Computed values

When Nb4HfC2N3 (R3m) (at 8 GPa) is calculated with DFT-PBEsol, the volume change is -2.429 %.
We ran DFT-PBEsol on Zn4Sb2S (P4/mmm) and found that its electronic density of states near the Fermi level (within about 0.2 eV) is 0.363 states/eV per atom.